DFT results

Q: What does r²SCAN+U give for Fe$_3$(P$_2$O$_7$)$_2$ in No. 14?
A: The net magnetic moment μ is 0.00 Bohr magnetons per atom.